First-principles data

Calculations on Ba2NpMoO6 (space group I4/m) with r2SCAN+U yield a shortest Mo–O bond length of 2.12 Å, a shortest Np–O bond length of 2.12 Å and a shortest Ba–O bond length of 2.85 Å. With r2SCAN+rVV10, we obtain for orthorhombic Lu2PoS2 (space group Immm, no. 71) a shortest Lu–S bond length of 2.65 Å and a shortest Lu–Po bond length of 3.06 Å. With DFT (r2SCAN), we obtain for EuI2·2H2O (space group C2/c) a shortest O–H bond length of 0.97 Å, a shortest H–I bond length of 2.56 Å and a shortest Eu–O bond length of 2.69 Å. With DFT (r2SCAN), we obtain for tetragonal Fe-Ir compound Fe5Ir4 (space group I4/mmm, no. 139) a shortest Fe–Ir bond length of 2.59 Å and a dNN(Fe–Fe) of 2.62 Å. With DFT (r2SCAN), we obtain for trigonal thallium strontium gallium fluoride (TlSrGaF6) (space group P312, no. 149) a shortest Ga–F bond length of 1.90 Å, a shortest Sr–F bond length of 2.41 Å and a shortest Tl–F bond length of 2.81 Å. With r2SCAN+rVV10, we obtain for C7H11KO9S (space group P-1) a shortest H–O bond length of 0.97 Å, a shortest H–C bond length of 1.08 Å, a shortest C–O bond length of 1.24 Å, a dNN(C–C) of 1.38 Å, a shortest O–S bond length of 1.45 Å and a shortest K–O bond length of 2.63 Å. With DFT (r2SCAN), we obtain for orthorhombic platinum rhodium germanide (Pt2RhGe) (space group Fmmm, no. 69) a shortest Rh–Ge bond length of 2.44 Å and a shortest Pt–Ge bond length of 2.49 Å. Calculations on rhombohedral CaTl2GeCl6 (space group R-3, no. 148) with r2SCAN+rVV10 yield a shortest Ge–Cl bond length of 2.64 Å, a shortest Ca–Cl bond length of 2.70 Å and a shortest Tl–Cl bond length of 3.17 Å. With r2SCAN+rVV10, we obtain for monoclinic Bi2SeCl2 (space group C2/m, no. 12) a shortest Bi–Cl bond length of 2.73 Å and a shortest Bi–Se bond length of 2.79 Å. Calculations on cubic Zr-Ni-Al compound Zr6Ni16Al7 (space group Fm-3m, no. 225) with DFT (r2SCAN) yield a shortest Ni–Al bond length of 2.37 Å and a shortest Zr–Ni bond length of 2.81 Å. With DFT (r2SCAN), we obtain for tetragonal Y-Sc-Mg compound Y4ScMg3 (space group P4/mmm, no. 123) a shortest Y–Mg bond length of 3.29 Å and a shortest Y–Sc bond length of 3.37 Å. Calculations on tetragonal magnesium manganese iron oxide (Mg14MnFeO16) (space group P4/mmm, no. 123) with r2SCAN+U yield a shortest Mg–O bond length of 2.06 Å, a shortest Fe–O bond length of 2.11 Å and a shortest Mn–O bond length of 2.11 Å. Calculations on orthorhombic FeGeAsO (space group Pmc21, no. 26) with DFT (r2SCAN) yield a shortest Fe–O bond length of 1.92 Å, a shortest Ge–O bond length of 1.94 Å and a shortest Fe–As bond length of 2.47 Å. With DFT (r2SCAN), we obtain for Ni10Sn5P3 (space group P-1) a shortest Ni–P bond length of 2.18 Å and a shortest Ni–Sn bond length of 2.52 Å. Calculations on rhombohedral potassium calcium bromide (K4CaBr6) (space group R-3c, no. 167) with r2SCAN+rVV10 yield a shortest Ca–Br bond length of 2.86 Å and a shortest K–Br bond length of 3.24 Å. With DFT (r2SCAN), we obtain for orthorhombic Cu2C3N3H3I2 (space group Cmc21, no. 36) a shortest C–H bond length of 1.08 Å, a shortest C–N bond length of 1.32 Å, a shortest Cu–N bond length of 2.00 Å and a shortest Cu–I bond length of 2.60 Å.